{"compound": "Ca2Zn3Al5", "space_group": "#115", "method": "DFT-r2SCAN", "intensity reflection coefficient at 450 nm [%]": 64, "intensity reflection coefficient at 550 nm [%]": 60, "intensity reflection coefficient at 633 nm [%]": 63, "intensity reflection coefficient at 650 nm [%]": 62}
{"compound": "TaRh2Te6", "space_group": "#12", "method": "r2SCAN+rVV10", "intensity reflection coefficient at 450 nm [%]": 48, "intensity reflection coefficient at 550 nm [%]": 47, "intensity reflection coefficient at 633 nm [%]": 49, "intensity reflection coefficient at 650 nm [%]": 49}
{"compound": "SrNi2In", "space_group": "#166", "method": "DFT-r2SCAN", "intensity reflection coefficient at 450 nm [%]": 51, "intensity reflection coefficient at 550 nm [%]": 49, "intensity reflection coefficient at 633 nm [%]": 49, "intensity reflection coefficient at 650 nm [%]": 49}
{"compound": "RuRhSn4", "space_group": "#140", "method": "DFT-r2SCAN", "intensity reflection coefficient at 450 nm [%]": 43, "intensity reflection coefficient at 550 nm [%]": 43, "intensity reflection coefficient at 633 nm [%]": 47, "intensity reflection coefficient at 650 nm [%]": 48}
{"compound": "LaPt2Cu3", "space_group": "#65", "method": "DFT-r2SCAN", "intensity reflection coefficient at 450 nm [%]": 55, "intensity reflection coefficient at 550 nm [%]": 62, "intensity reflection coefficient at 633 nm [%]": 61, "intensity reflection coefficient at 650 nm [%]": 61}
{"compound": "SrYMg2", "space_group": "#123", "method": "DFT-r2SCAN", "intensity reflection coefficient at 450 nm [%]": 51, "intensity reflection coefficient at 550 nm [%]": 47, "intensity reflection coefficient at 633 nm [%]": 51, "intensity reflection coefficient at 650 nm [%]": 52}
{"compound": "WPd2Cu", "space_group": "#123", "method": "DFT-r2SCAN", "intensity reflection coefficient at 450 nm [%]": 56, "intensity reflection coefficient at 550 nm [%]": 60, "intensity reflection coefficient at 633 nm [%]": 59, "intensity reflection coefficient at 650 nm [%]": 58}
{"compound": "VRhAu", "space_group": "#63", "method": "DFT-r2SCAN", "intensity reflection coefficient at 450 nm [%]": 61, "intensity reflection coefficient at 550 nm [%]": 61, "intensity reflection coefficient at 633 nm [%]": 63, "intensity reflection coefficient at 650 nm [%]": 62}